Compound  Symmetry  System  Theory  Remark  Result  measured
monoclinic Zn3HgCd2Se6  Cm  neutral Se vacancy (next to 2 Cd and 2 Zn), cell size N_atoms = 36  DD-r2SCANH  doubtful: the step to a band edge, which was taken from another method's bands, may not hold here  theoretical widest band gap in the vicinity of the Fermi level 2.168 eV; theoretical electronic gap between occupied and empty levels 2.168 eV  -
LN-type TiZnO3  -  Se dopant on a Ti site, 1 in every 8 substituted  DFT (r2SCAN)  -  theoretical widest band gap in the vicinity of the Fermi level 2.922 eV; theoretical electronic gap between occupied and empty levels 2.922 eV  undoped TiZnO3 (R-3): band gap 3.1 eV
rhombohedral AuPd8Ca3  R3m  Zn dopant on an Au site, 1 in every 4 substituted  DFT (PBEsol)  -  substitutional energy -0.07 eV  -
tetragonal GaAu2Ti  P4/mmm  -  DFT (PBEsol)  -  mean atomic volume 16.5 Å3/atom  -
Heusler AlCo2Nb  Fm-3m  Sc dopant on a Nb site, 1 in every 8 substituted  DFT (r2SCAN)  -  a 5.937 angstrom; average of the 8 shortest interatomic distances from the doping site 2.627 angstrom; ΔV_atom/V_atom 0.121 %  -
rhombohedral Al5As3Sb2(11-20)  R3m  4.1 Å thick film  r2SCAN+SOC  doubtful: it includes the strain energy of another functional's geometry  surface energy per unit area 0.57 J m-2  -
hexagonal PdYMg(10-10)  P-62m  6.4 Å thick film  DFT (r2SCAN)  -  electronic density of states near the Fermi level (within about 0.2 eV) 0.790 states/eV per atom  -
Sr2ZnPAs  P21/m  (100) surface, 21.1 Å film  DFT (PBEsol)  -  VBM depth below vacuum 3.08 eV  -
MgYSn2  I-42m  -  DFT (LDA)  -  electronic density of states near the Fermi level (within about 0.4 eV) 0.292 states/eV per atom  -
monoclinic Pd2Pt4V(110)  C2/m  7.0 Å thick film  DFT (PBEsol)  -  work function φ 5.16 eV  -
monoclinic Al2InSb3  Pm  neutral In vacancy (site 2 of 2), cell size N_atoms = 24  hybrid DFT (HSE06)  -  theoretical widest band gap in the vicinity of the Fermi level 1.005 eV; theoretical electronic gap between occupied and empty levels 0.000 eV  -
tetragonal NiPt4Fe4(100)  I4/mmm  16.1 Å thick film  DFT (LDA)  doubtful: it includes the strain energy of another functional's geometry  surface energy per unit area 3.02 J m-2  -
trigonal Hf3S4Te2  P3m1  Zr dopant on a Hf site (site 2 of 3), 1 in every 12 substituted  r2SCAN+D3(BJ)  -  substitutional energy -0.03 eV  -
MgCu2SnSe4  Pmn21  (010) surface, 14.0 Å film  optB88-vdW  doubtful: it includes the strain energy of another functional's geometry  surface energy per unit area 0.65 J m-2  -
HfZrTi2N4  R-3m  -  hybrid DFT (HSE06)  -  electronic density of states near the Fermi level (within about 0.4 eV) 0.318 states/eV per atom  -
sillimanite (Al2SiO5)  Pnma  Pt dopant on an Al site (6-fold site), 1 in every 8 substituted  optB86b-vdW  doubtful: it includes the strain energy of another functional's geometry  substitutional energy 8.67 eV  -
MgCu2In2S5  Cm  (010) surface, 3.9 Å film  hybrid DFT (HSE06)  -  VBM depth below vacuum 5.92 eV  -
monoclinic Sc4TeSe5  C2  -  OFR2  doubtful: it includes the strain energy of another functional's geometry  mixing energy relative to Sc2Te3 and Sc2Se3 in the R-3c structure 15.09 meV/atom  -
Ba2YS3  P-3m1  (11-20) surface, 12.5 Å film  DFT (PBEsol)  -  electronic density of states near the Fermi level (within about 0.2 eV) 0.387 states/eV per atom  -
monoclinic Ni3Pt2Co2  Cm  -  SevenNet-l3i5 (machine-learned potential)  -  mean atomic volume 12.6 Å3/atom  -
orthorhombic Nb10SeO3  Amm2  -  rVV10  -  mean atomic volume 16.8 Å3/atom  -
rhombohedral Al2Mo5Ti  R-3m  neutral Al vacancy, 32-atom supercell, elemental reference states  DFT (PBEsol)  doubtful  energy of formation 0.78 eV  -
monoclinic Mo5Ti5Ge3Si3  Cm  Hf dopant on a Ti site (next to 2 Ge, 2 Mo, 3 Si and 4 Ti), 1 in every 10 substituted  DFT (r2SCAN)  -  substitutional energy 0.16 eV  -
Y6C2NTe3  -  (010) thin film, ~11 Å thick ({11-20} of the parent hexagonal lattice)  hybrid DFT (HSE06)  -  electronic density of states near the Fermi level (within about 0.2 eV) 0.325 states/eV per atom  -
CoCu7  P2/m  Au substituting for Cu (site 4 of 5), 1 in 28  r2SCAN+rVV10  -  electronic density of states near the Fermi level (within about 0.4 eV) 0.398 states/eV per atom; spin polarization near the Fermi level -29.26 %; total spin magnetic moment of the cell 7.125 Bohr magnetons; largest on-site spin moment 1.861 Bohr magnetons  -
rhombohedral In3Se  R-3m  I dopant on a Se site, 1 in every 7 substituted  r2SCAN+SOC  -  electronic density of states near the Fermi level (within about 0.4 eV) 0.378 states/eV per atom  -
triclinic Pd8Si2S  P-1  neutral Si vacancy, cell size N_atoms = 33  BLYP  -  electronic density of states near the Fermi level (within about 0.4 eV) 0.457 states/eV per atom  -
hexagonal GaPt2Ti(10-10)  P6_3/mmc  7.3 Å thick film  TASK  -  electronic density of states near the Fermi level (within about 0.2 eV) 0.535 states/eV per atom  -
monoclinic Hg5S3Se2  C2  -  DFT (r2SCAN)  -  theoretical E_gap 0.00 eV  -
monoclinic ZrSnBr6  C2/m  two-dimensional structure, 1 monolayer  HSE06+D3  -  VBM depth below vacuum 6.82 eV  -
monoclinic Pt4HfS4Se6  C2/m  neutral Se vacancy (site 1 of 3), cell size N_atoms = 30  HSE06+D3(BJ)  -  theoretical widest band gap in the vicinity of the Fermi level 0.458 eV; theoretical electronic gap between occupied and empty levels 0.458 eV  -
YbBr2  Pbca  (010) surface, 13.5 Å film  hybrid DFT (HSE06)  doubtful  theoretical minimum vertical band gap 3.190 eV  -